Q: What does PBEsol on rescaled r2SCAN geometries give for O bound to the W vacancy in W2C [#162] (oxygen with 3 W and 1 C in its coordination shell) (remark: not checked against measurements)?
A: The ZPE-uncorrected E_bind(O_i–vacancy) with attraction taken as positive is 1.47 eV and the vacancy trap binding energy for the oxygen interstitial (attraction positive, r2SCAN ZPVE included) is 1.47 eV.

Q: What does HSE06 on r2SCAN geometries give for a Ga atom (bonded to 4 O at 1.79 to 2.00 Å) in amorphous In-Ga oxide (In:Ga = 1:5) (defect-free, quenched sample 4) (remark: such values missed their lab check; a learned potential made the glass)?
A: The nuclear quadrupole coupling constant C_Q of ⁷¹Ga is -28.1 MHz.

Q: What does PBE0-D3(BJ)/SMD//B3LYP-D4 give for the aqueous oxidation of the Si-H bond of SiF3-H by peracetic acid with HF (3 further explicit waters, etchant at 1 mol/L, its parts already together, multistep oxidation) (remark: this method missed its lab check; the change with temperature is unreliable)?
A: The log10 of the Eyring rate constant per bond (s⁻¹) at 80 °C and 1 M preassociated etchant is 1.3.

Q: What does rev-vdW-DF2 give for the band of the bend of OH bonded to Si (mixed with the antisymmetric N-C stretch of CH3 bonded to N; rock of CH3 bonded to N; the higher in wavenumber of 2 such; 2 modes per cell) at the reacting site before the step O-H* + O-Hf(C5H5)(NMe2)2* → (O)2Hf(C5H5)(NMe2)* + HNMe2 (earlier: HfCp(NMe2)3 binds at O-H and loses NMe2 as HNMe2) on amorphous SiO2 with 4.1 OH/nm² (1.5 nm² per periodic cell) (remark: such values missed their lab check in r2SCAN+rVV10; one small patch, and a learned potential made the glass)?
A: The harmonic band position averaged over modes with intensities as weights is 1119 cm-1.

Q: What does DD-PBE0 on HSE06 geometries give for a pair made of a Ge vacancy and a F substitutional on O (V_Ge–F_O) in quartz-type GeO2 (charge 0, spin 1/2, about C1 symmetry, nucleus: O with 2 Ge at 1.74 to 1.75 Å, 2.88 Å from the atom with the most spin)?
A: The isotropic ¹⁷O hyperfine constant A_iso is -9.39 MHz, the electron–nuclear dipolar coupling constant T for ¹⁷O (A∥ = A_iso + 2T) is -2.30 MHz, the ¹⁷O quadrupole coupling constant is -7.62 MHz and the net spin within the atom's Voronoi cell is 0.012 electrons.

Task: estimate the CCSD(T) with measured sublimation enthalpies result for the reaction MoCl5(g) + 5/2 CH3OH(g) → Mo(s) + 5/2 HCHO(g) + 5 HCl(g).
Answer: enthalpy change of the reaction at 298 K 1.39 eV

Task: estimate the PBE0-D3(BJ)/SMD//B3LYP-D4 result for the hydrolytic cleavage of the Si-O bond in aqueous Si(CH3)(OH)2-OSiH3 (a cluster representing a low-k OSG dielectric) (associative route in pure H₂O, 6 explicit waters in addition to the reactants) (remark: this method missed its lab check; in ωB97M-V/SMD it lies below a neighboring minimum, so is no barrier from that side).
Answer: relative Gibbs free energy of TS1 (Si-O bond forming and 2 H transfers, 25 °C, separated reactants set to zero) 84.0 kJ mol⁻¹

Task: estimate the harmonic transition-state theory on r2SCAN+rVV10//rev-vdW-DF2 result for HCOOH(ads) → HCOO(ads) + H(ads) on Rh(111) at a CH2CHCH2 precoverage of 3.0 nm⁻² (slab cell with a surface area of 1.01 nm²) (remark: the same calculation in rev-vdW-DF2 missed its lab check on clean surfaces' barriers; the slab's lower magnetic state isn't used).
Answer: decadic logarithm of the forward rate coefficient in s⁻¹ at 200 °C 12.5, decadic logarithm of the forward rate coefficient in s⁻¹ at 300 °C 12.6, decadic logarithm of the forward rate coefficient in s⁻¹ at 400 °C 12.7 and log10 of the reverse rate coefficient in s⁻¹ per surface site at 300 °C, for unit coverages of the reacting species 4.1